## InAl3Rh2Ir2Fe4Hf4 (Fmm2, orthorhombic)
r2SCAN meta-GGA results
formation energy: -0.60 eV/atom

## YHBrI (P6_3mc, hexagonal)
PET-OMat-S+D3(BJ) (machine-learned potential) results
formation energy: -1.65 eV/atom

## Ca4GeTe4S (I4, tetragonal)
PET-OMAD-S (machine-learned potential) results
formation energy: -1.40 eV/atom

## Pt4S2Se3Te3 (Cm, monoclinic), atomically thin sheet, layer number N = 1
N12 results
remark: doubtful: it includes the strain energy of another functional's geometry
formation energy: -0.30 eV/atom

## Ti5Ge (Cmmm, orthorhombic)
r2SCAN+SOC results
remark: doubtful: it includes the strain energy of another functional's geometry
formation energy: -0.28 eV/atom

## Ba2NiGe (R3m)
PET-OMat-S (machine-learned potential) results
formation energy: -0.35 eV/atom

## Cr3Ti3HfN7 (R3m, rhombohedral)
DFT (PBEsol) results
formation energy: -1.29 eV/atom

## Sn3HfO8 (P2, monoclinic)
DFT (PBEsol) results
formation energy: -2.22 eV/atom